Computed values

* AlVO4 (Cmcm, no. 63), at 300 K: r2SCAN median mean free path of heat-carrying phonons 46 nm, median group speed of heat-conducting phonon modes 4.2 km s⁻¹, κ-weighted median phonon relaxation time 10 ps
* BaMg2BiSb (P3m1), at 300 K: r²SCAN+rVV10 median mean free path of heat-carrying phonons 45 nm, median group speed of heat-conducting phonon modes 1.6 km s⁻¹, κ-weighted median phonon relaxation time 28 ps
* KMgH3 (Pm-3m, no. 221), at 600 K: r2SCAN median mean free path of heat-carrying phonons 13 nm, median group speed of heat-conducting phonon modes 4.0 km s⁻¹, κ-weighted median phonon relaxation time 3.8 ps
* YBiSe3 (P2_1/m, no. 11), at 300 K: r²SCAN+rVV10 median mean free path of heat-carrying phonons 35 nm, median group speed of heat-conducting phonon modes 1.5 km s⁻¹, κ-weighted median phonon relaxation time 23 ps